Calculated properties

SnGe3O4 [R3] by rMS-RPBEl => calculated band gap 1.95 eV
beta-gallia, +2% uniaxial strain along [010] by r²SCAN => calculated band gap 2.95 eV [lab value: unstrained Ga2O3 (monoclinic, C2/m): band gap 4.9 eV]
monoclinic Nb2Ta2CN3 [Pm, #6] by r²SCAN => electron-phonon coupling constant λ 0.310, electrons' mean free path at 300 K 6.173 nm
tetragonal Sc3Ru2Ni [P4/mmm, #123] by mBEEF => density of states within about 0.4 eV of the Fermi level 0.495 states/eV per atom
tetragonal LiLa2AuO2Se2 [P-4m2, #115], +2.4% biaxial strain in the (001) plane by r2SCAN+D3(BJ)-ATM => energy relative to the unstrained cell 8.892 meV/atom, mean in-plane stress, positive in tension 3.003 GPa
InScAl2Sb4 [I-4] by HSE => energy of formation -0.33 eV per atom
BaCu2GeSe4 [I222], -1.5% biaxial strain in the (001) plane by DFT-LDA => energy relative to the unstrained cell 2.805 meV/atom, mean in-plane stress, positive in tension -1.217 GPa
trigonal Ca3HgZn2Te6 [P3m1, #156] by GGA-PBEsol (remark: without LO-TO splitting) => top optical phonon 238 cm⁻¹
BaMg2Au [Cmcm] by r²SCAN (remark: doubtful) => density of states within about 0.2 eV of the Fermi level 0.520 states/eV per atom
rhombohedral LiTaN2 [R-3m, #166] by GGA-PBEsol => volume 10.2 Å³ per atom
In3GaAlSb5 [R3m] by PET-OMAD-S (machine-learned potential) => bulk modulus 44 GPa
trigonal Ti3Mo2Ge3C8 [P3m1, #156], on the lattice of Ti3Mo2Si3C8 by HSE => calculated band gap 0.00 eV